DFT (r2SCAN) gives the dilute Nb_Ti defect in anti-rutile dititanium nitride a dissolution enthalpy under solute-saturated conditions of 0.32 eV and a solute relaxation volume of 2.1 Å³ per solute atom. hybrid DFT (HSE06) predicts that the F_O–K_Sn complex in tetragonal stannous oxide has a total magnetic moment in charge state 0 of 0 μ_B. DFT (r2SCAN) predicts that a dilute Si dopant in beta-ditantalum nitride (remark: it replaces N) has a dissolution enthalpy under solute-saturated conditions of 3.89 eV and a solute relaxation volume of 13.8 Å³ per solute atom. DFT (r2SCAN) gives PtAsP(110) surface in P213, cubic (outermost layer As, subsurface Pt2AsP) an outward relaxation of surface As atoms relative to the slab center of -0.01 Å. hybrid DFT (HSE06) gives the La_Ba defect in barium orthophosphate (Ba3(PO4)2) in R-3m, rhombohedral (3a (0, 0, 0)) a (+1/-1) charge transition level above the VBM of 5.96 eV, a (+1/-1) charge transition level below the CBM of 1.04 eV, a (-1/-3) charge transition level above the VBM of 6.01 eV and a (-1/-3) charge transition level below the CBM of 0.99 eV. r2SCAN with HSE06 band edges predicts that the Zr_Zn defect in wurtzite zinc(II) oxide in P63mc, hexagonal (remark: further charges may be stable) has a (+2/+1) charge transition level above the VBM of 2.40 eV, a (+2/+1) charge transition level below the CBM of 0.13 eV and a (+1/0) charge transition level below the CBM of 0.03 eV. r2SCAN+rVV10 with HSE06 band edges gives In vacancy in InGeS3 in P-31m (remark: further charges may be stable) an unpaired electron count at charge +1 of 0.00, an unpaired electron count at charge 0 of 1, an unpaired electron count at charge -2 of 1 and an unpaired electron count at charge -3 of 0.00. DFT (r2SCAN) gives the (100) face of strontium tin oxide Sr6SnO8 in Fm-3m, cubic (outermost layer O, subsurface Sr4O2, from the bulk band edges) an ionization energy of 4.1 eV.